Calculated properties

Within GGA-PBE, ordered Ga0.5Al0.5N (space group P-6m2) is found to have a minimum optical phonon frequency ω_min at the Γ point (imaginary modes negative) of -322.4 cm⁻¹.

In the lab, GaP0.75As0.25 (alloy, F-43m) shows a band gap of 2.12 eV (300 K, indirect, single-crystal epitaxial film, optical measurement). ordered GaP0.75As0.25 (space group Cm) was studied in LDA, where its calculated bandgap energy equals 1.04 eV.